{"formula": "Ti2CN", "sg": "R-3m", "xc": "PBEsol", "phonon-limited resistivity at 300 K along the best direction [μΩ cm]": 11.69, "ratio of the highest to the lowest resistivity by direction": 1.02, "phonon-limited resistivity at 77 K by Ziman's formula [μΩ cm]": 0.48, "rise of the phonon-limited resistivity with temperature at 300 K [% per K]": 0.509, "Drude lifetime of the electrons at 300 K [fs]": 10.5, "plasma energy in PBEsol [eV]": 6.28}
{"formula": "Hf4Ge5Se5", "sg": "I4mm", "xc": "r²SCAN+rVV10", "density [g/cm³]": 8.84, "cohesive energy [eV/atom]": 5.23, "states at Fermi level [per eV per atom]": 0.136}
{"formula": "CrRh2Te4", "sg": "C2/m", "case": "(20-1) surface, slab: large", "xc": "learned potential, on a structure that it relaxed and DFT didn't", "adsorption energy of H by a learned potential, on a structure that it relaxed and DFT didn't [eV]": -0.05, "adsorption energy of O by a learned potential, on a structure that it relaxed and DFT didn't [eV]": 1.49, "adsorption energy of H less that of O by a learned potential, on a structure that it relaxed and DFT didn't [eV]": -1.54}
{"formula": "CuNi2ScTe8", "sg": "P-3m1", "xc": "r²SCAN+rVV10", "density [g/cm³]": 7.08, "energy above competing phases [meV/atom]": 41, "cohesive energy [eV/atom]": 3.58, "states at Fermi level [per eV per atom]": 0.47}